First-principles data

cubic tungsten in Pm-3n, A15 crystal, shear plane (001), shear direction [010], cell otherwise free to relax by r2SCAN => normal strain εn across the shear plane at γ = 21% 0.9 %, normal strain εn across the shear plane at γ = 24.5% 1.2 %, normal strain εn across the shear plane at γ = 28% 1.3 %, normal strain εn across the shear plane at γ = 31.5% 1.5 %, normal strain εn across the shear plane at γ = 35% 1.6 %, normal strain εn across the shear plane at γ = 38.5% 1.8 %
initially bare Si(100), with buckled dimers (p(2×2)), after adding 13.5 F per nm², one impact of a neutral 25 eV H atom, incident along the normal, on a line that passes 0.72 Å from F 1.0 Å above the top and 1.81 Å from Si 0.2 Å below the top, slab at 0 K, depths below the host's highest atom, negative above it by r²SCAN molecular dynamics (remark: the slab is thin for this impact; one trajectory, not a mean) => projectile depth at 5.7 fs -0.01 angstrom, projectile depth at 6.6 fs 0.60 angstrom, projectile depth at 12.5 fs 4.37 angstrom, projectile depth at 15.4 fs 4.79 angstrom, projectile depth at 25.3 fs 7.24 angstrom, projectile depth at 34.7 fs 9.30 angstrom
bare Ge(100) in the p(2×2) buckled-dimer reconstruction, O atom (bonded to C and Si, and to Ge of the surface) of intact adsorbed Si(OEt)4, adsorbed at a surface density of 0.78 × 10¹⁴ per cm² by r²SCAN+rVV10 => O–C bond length 1.47 angstrom, O–Si bond length 1.68 angstrom, r(O_ads–Ge_surf) 2.11 angstrom, height z (z = 0 at the top heavy atom of the adsorbate-free surface) 1.2 angstrom
adsorbate-free GaN(10-10), reaction AsH3(g) → AsH2* + H* (dissociative adsorption; AsH2 goes to the Ga atom and H to the N atom) at two top atoms that face each other across a trough (bare Ga and bare N), 1.32 nm² simulation cell by r²SCAN+rVV10 (remark: not checked against measurements) => adsorption energy before reaction (negative if bound) -0.87 eV, reaction energy relative to the separated reactants -2.01 eV
amorphous Ga-Zn oxide (Ga:Zn = 1:1), O atom (bonded to 2 Ga and 1 Zn; to 1 Ga and 2 Zn without the defect; 3.74 Å from the defect) at interstitial H (charge -1; as a hydroxyl; nearest metals Zn at 2.4 Å, Ga at 2.5 Å, Ga at 2.6 Å, Zn at 2.7 Å and Ga at 3.0 Å) by r2SCAN (remark: such values missed their lab check; a learned potential made the glass; metals trap two of the electrons; includes a lasting rearrangement of the glass) => ¹⁷O quadrupolar coupling constant C_Q 3.25 MHz, asymmetry parameter η of the electric field gradient tensor 0.58
H_i near the h-BN/1L-WSe2 interface, 3.3 Å into the h-BN from interface 2, bonded to 1 N at charge +1, bonded to 2 B at charge -1 by HISS (remark: one site in one model; includes a wider rearrangement of the stack; not converged with the cell's size; the same calculation in HSE06 missed its lab check) => disproportionation energy U_eff for 2 D^q → D^(q+1) + D^(q−1), q = 0 -1.66 eV
HfZrO4 in Pc, Si on Hf's site next to interstitial H, polar orthorhombic phase, Hf and Zr in alternate (001) planes, charge 0, spin 1/2, about C1 symmetry, nucleus: O with 1 Si at 1.64 Å, 1 Hf at 2.21 Å and 1 Zr at 2.22 Å, 1.64 Å from the atom with the most spin by PBEsol on HSE06 geometries (remark: this charge is never the stable one) => isotropic ¹⁷O HFCC -52.6 MHz, ¹⁷O dipolar hyperfine coupling T (A∥ = a_iso + 2T) -11.9 MHz, net spin within the atom's Voronoi cell 0.073 electrons
monoclinic zirconium dioxide, (Cl_O + H_i) complex, defect charge +1, S = 1/2, O position (3 × Zr, d_avg = 2.09 Å), ~C1 point symmetry by DD-PBE0 on HSE06 geometries (remark: this charge is never the stable one) => net spin magnetization summed over all Cl sites 0.02 electrons, net spin magnetization summed over all H sites 0.04 electrons, net spin magnetization summed over all O sites 0.25 electrons, net spin magnetization summed over all Zr sites 0.69 electrons